With HSE06-D3//r²SCAN+rVV10, we obtain for SO2 on the 2×1 reconstructed Si(100) surface terminated by one Cl per dimer atom (coverage 0.85 per nm², reacted: 1 of its O on 1 Si, its S on 1 Si, inserted into a surface bond, and in the surface 1 Si-Si bond opened) (remark: not checked against measurements; other products may be lower) a reactive adsorption energy from the gas (negative if exothermic) of -0.33 eV.
With RPBE-D3//r²SCAN+rVV10, we obtain for acetone adsorbed on amorphous SiO2 with 4.1 Si-CH3 per nm² (coverage 0.69 per nm², reacted: C4H9O (with CH3 from the surface, on Si)) (remark: not checked against measurements; one small patch, and a learned potential made the glass; other products may be lower) a reactive adsorption energy from the gas (negative if exothermic) of -1.27 eV.